1. Sn₇Nb₁₂O₄₄ (P-1): r2SCAN mass density 5.72 g/cm³, energy relative to competing phases 28 meV per atom, cohesive energy Ec 6.09 eV atom⁻¹
2. Cs₆PdI₄ (R-3c), (21-31) facet: r2SCAN+rVV10 surface energy γ 0.2 J/m2
3. BiAs₃O₆ (I2₁3): a learned potential, on a structure that the potential relaxed and DFT didn't MLIP-relaxed volume (no DFT relaxation) 21.59 Å3/atom, formation energy from a machine-learning potential on its own relaxed structure without DFT relaxation -1.266 eV atom⁻¹, ML-potential decomposition energy (negative if stable, structure relaxed by the potential and not by DFT) 98 meV per atom
4. KSc2NbS4 (P2/c): r2SCAN magnetization M 0.0 μB/atom
5. Sr7Cu16HgO24 (Pmm2): r2SCAN+U magnetization M 0.0 μB/atom
6. AgInTeSe (I2₁2₁2₁): HSE06 calculated minimum direct band gap 0.95 eV, calculated E_gap with SO coupling 0.77 eV
7. TlCa23Zr3TaO32 (Fmm2): r2SCAN0 mass density 3.99 g/cm³, energy relative to competing phases 36 meV per atom
8. SrNd₂Os₃Si₉ (Cm): r2SCAN ΔHf -0.6 eV atom⁻¹
9. SnSe₂ (Pnma), (100) facet: r2SCAN surface energy γ 0.2 J/m2
10. NaLa₁₂Sn₂VO₂₄ (R3): r2SCAN G 34 GPa, Young modulus 91 GPa
11. Ca2Zr3O8 (C2/m): HSE06 cell volume per atom 14 Å3/atom
12. K₂Ca(SO₄)₂ (R-3m): r2SCAN G 26 GPa, Young modulus 68 GPa
13. Ca₂CoFeO₅ (Ima2): r2SCAN bulk modulus K 137 GPa
14. Rb₃Zn₄GaF₁₂ (I4mm): r2SCAN+rVV10 mass density 5.00 g/cm³, energy relative to competing phases 56 meV per atom, cohesive energy Ec 3.84 eV atom⁻¹
15. W₂AlB₄ (Immm): r2SCAN G 165 GPa, Young modulus 418 GPa
16. K₄Li₈Bi₃Sb (Pm-3m): HSE06 magnetization M 0.0 μB/atom